## GdMnB4 (Pbam), (211) surface
r²SCAN results
work function φ: 3.83 eV

## Th2MgGa2(3 0 1) slab (P4/mbm)
r²SCAN results
surface energy γ: 1.38 J m⁻²

## Al2SiTe(1 1 0) slab (I-42d)
r²SCAN+rVV10 results
χ (semilocal DFT): 3.92 eV
E_vac − E_VBM (semilocal DFT): 5.15 eV

## Ni3CuN (Pm-3m), (100) surface
r²SCAN results
surface energy γ: 1.70 J m⁻²

## CuTl2As (Cmcm)
r²SCAN results
shear modulus G: 11 GPa
Young modulus: 29 GPa

## HoRhZn (Pnma)
r²SCAN results
E_f: -0.80 eV atom⁻¹

## B2 RuGa
r²SCAN results
shear modulus G: 102 GPa
Young modulus: 265 GPa

## Ni2Zn13 (P-1)
r²SCAN results
D_calc: 7.79 g/cm3
energy above the convex hull of competing phases: 64 meV atom⁻¹
energy of cohesion: 1.96 eV atom⁻¹
density of states at the Fermi level: 0.26 per eV per atom

## Pb7Sn8MoTe16 (Fmm2), (010) surface
r²SCAN+rVV10 results
surface energy γ: 0.43 J m⁻²

## PbMg15Ge8Si8N32 (P1), start: r²SCAN
GW (G₀W₀@r²SCAN) results
calculated E_gap: 2.79 eV

## SrLa2O4 (Fd-3m)
r²SCAN+rVV10 results
electron effective mass m*: 0.52 mₑ

## LiBaP (P6_3/mmc)
HSE06 results
calculated lowest direct bandgap: 1.68 eV
calculated band-gap energy (incl. SOC): 1.64 eV